formula  symmetry  method  remark  net magnetization [μ_B/atom]
V2CuAl5  P4/mmm  DFT-r2SCAN  the magnetic order is undecided  0.24
Rb2ZnBeFeTe4  #15  r2SCAN+rVV10  -  0.00
Ti7N8  #123  DFT-r2SCAN  -  0.00
LiTl2In3F12  R-3m  DFT-r2SCAN  -  0.00
Ti15S28  #2  r2SCAN+rVV10  -  0.00
NaTa7Nb2W4Se2  #123  DFT-r2SCAN  -  0.00
Ra2ZrTaO6  #194  DFT-r2SCAN  -  0.00
Cd14TiSe16  #113  r2SCAN+rVV10  -  0.00
4Hc-tantalum diselenide  -  rev-vdW-DF2  -  0.00
Sc3Ti3C5  Cm  DFT-PBEsol  the magnetic order is undecided  0.07
K2MgAu9  #10  DFT-r2SCAN  -  0.00
Cs2MgAgAs  #63  DFT-r2SCAN  -  0.00